Computed values

monoclinic Ga2O3, Hf–Zn complex (Hf(Ga)–Zn(Ga)), charge +1, spin 1/2, on the Ga site with 4 O at a mean 1.84 Å and the Ga site with 6 O at a mean 2.00 Å, about C1 symmetry, nucleus: Ga with 6 O at 1.92 to 2.06 Å, 2.02 Å from the atom with the most spin
functional: DFT-HSE06
remark: the isotropic part lacks core polarization
principal value of A(⁶⁹Ga) closest to zero: -48.4 MHz
⁶⁹Ga principal hyperfine coupling constant (second largest in magnitude): -48.5 MHz
principal value of A(⁶⁹Ga) with the greatest magnitude: -48.9 MHz

HfO2 in the centrosymmetric orthorhombic Pbcn structure with lanthanum and yttrium substituting for 3.12% and 3.12% of the cations, respectively, and charge-balancing vacancies at 1.56% of the oxygen positions, unstressed, disorder represented by a single Hf30LaYO63 quasirandom cell
functional: r²SCAN+rVV10
crystal volume per cation-sublattice site: 36.58 Å^3

β-Si3N4(0001) with NH2 and NH coverages of 6.0 and 6.0 nm⁻², band of the antisymmetric N-H stretch of hydrogen-bonded NH2 bonded to Hf and Si (one mode per cell) at the reacting site after the step N-HfCl3* + N2H4 → N-HfCl2(NHNH2)* + HCl (earlier: HfCl4 binds at N-H and loses Cl as HCl), lateral cell size 1.5 nm²
functional: DFT-PBEsol
remark: not checked against measurements; the product may have lower forms
IR intensity per cell with the field normal to the surface: 0.0 km/mol

non-crystalline In–Ga–Zn oxide with [In]:[Ga]:[Zn] = 2:1:3, O atom (neighbours Zn at 2.01 Å (which has 4 O), Zn at 2.04 Å (5 O), In at 2.12 Å (5 O), In at 2.15 Å (5 O); 2.12 Å from the defect) at an O vacancy (charge +2; the missing O was bonded to 1 In, 1 Ga and 2 Zn; nearest metals Zn at 1.8 Å, In at 2.1 Å, Zn at 2.5 Å, Ga at 2.7 Å and Zn at 3.1 Å), 1 eV broadening, energies calibrated against the measured ZnO peak
functional: r²SCAN with half a core hole
remark: not checked against measurements; a learned potential made the glass; includes a lasting rearrangement of the glass
X-ray absorption cross-section σ at O K-edge peak 1 of 5: 1.05 Mb
oxygen K-edge photoabsorption cross section at peak 2 of 5: 0.60 Mb
σ_peak (O K-edge XAS, peak 3 of 5): 0.58 Mb
σ_peak (O K-edge, peak 4 of 5): 0.71 Mb
σ_peak (O K-edge, peak 5 of 5): 0.58 Mb

amorphous indium zinc oxide with an atomic In:Zn ratio of 1:3, O atom (bonded to 1 In and 3 Zn at 1.86 to 2.20 Å), quenched sample no. 7, free of defects
functional: r²SCAN with semicore states
remark: such values missed their lab check; a learned potential made the glass
¹⁷O C_Q: 3.79 MHz

4H-SiC, Ru at the Si position, 4H polytype, charge +1, spin 1/2, on the hexagonal site of Si, about C1 symmetry, nucleus: Si with 4 C at 1.88 to 1.91 Å, 3.1 Å from the atom with the most spin
functional: PBEsol on HSE06 geometries
remark: sensitive to the k-mesh
local spin population from Voronoi analysis: 0.018 electrons

silicon nitride wet-etch step in which water, aided by NH3, cleaves the Si-N bond of the model cluster Si(OH)3-NHSi(OH)3 in aqueous solution, plus 3 explicit H2O, etchant conc. 1 M, proceeding associatively
functional: r²SCAN-D4/SMD//B3LYP-D4
remark: this method missed its lab check; the change with temperature is unreliable; ωB97M-V's Si-N barriers are far below those from measured etch rates
common logarithm of the transition-state theory (TST) rate per bond per second in 1 molar etchant at 80 °C: 4.4

amorphous indium gallium oxide with an atomic In:Ga ratio of 3:1, O atom (bonded to 3 In; to 4 In without the defect; 3.06 Å from the defect) at interstitial H (charge -1; as a hydroxyl; nearest metals In at 2.6 Å, In at 2.6 Å, In at 2.7 Å, In at 2.7 Å and In at 3.1 Å)
functional: DFT-r2SCAN
remark: not checked against measurements; a learned potential made the glass; metals trap two of the electrons, and in HSE06 such forms are almost never as stable as charge +1; includes a lasting rearrangement of the glass; without the cell's charged background, about 0.2 eV higher per unit of positive charge; with the core hole its sign may differ
initial-state O 1s core-level shift (CLS) from the mean O binding energy in the defect-free film: -0.27 eV
initial-state oxygen 1s core-electron binding energy minus that of the same atom without the defect: -0.54 eV

clean (100) face of silicon with p(2×2)-ordered buckled dimers, band of the rock of CH3 bonded to N (mixed with the antisymmetric N-C stretch of CH3 bonded to N; the 3rd highest in wavenumber of 3 such; 2 modes per cell) at the reacting site after the step HfCp(NMe2)3 → Hf(C5H5)(NMe2)2* + NMe2*, lateral cell size 1.2 nm²
functional: r²SCAN+rVV10
remark: the product may have lower forms
harmonic vibrational frequency of the band's lowest mode: 1062 cm-1
highest harmonic frequency in the band: 1067 cm-1

clean GaAs(110), F atom (in F5W; bonded to W; F-W 1.87 Å) of the adsorbed product of the step WF6 → WF5* + F*, adsorbate coverage of 0.74 per nm²
functional: r²SCAN ΔSCF on r²SCAN+rVV10 geometries
remark: not checked against measurements; the product may have lower forms
initial-state component of the F 1s binding energy shift with respect to F bound to W in gaseous WF6: -1.23 eV

Mg-for-Ru substitution in amorphous Ru50Ti50, mean of the per-site values
functional: DFT-r2SCAN
remark: not checked against measurements; a learned potential made the glass; sites were chosen for an easy hop of the host's atom
solute–vacancy binding energy for an adjacent Ru vacancy (positive = attraction): -0.16 eV

amorphous indium zinc oxide with an atomic In:Zn ratio of 1:1, In atom (bonded to 6 O; 3.81 Å from the defect) at an O vacancy with one H 4.6 Å away (charge -1; as H on metal; the missing O was bonded to 3 In and 1 Zn; the metals nearest to the vacant site are In at 1.7 Å, In at 2.3 Å, In at 2.5 Å, In at 2.5 Å and Zn at 3.5 Å)
functional: HSE06 on r²SCAN geometries
remark: such values missed their lab check, which had only other elements; a learned potential made the glass; it may ionize in a larger cell; metals trap two of the electrons, and in HSE06 such forms are almost never as stable as charge +1
¹¹⁵In nuclear quadrupole coupling constant (C_Q): 240 MHz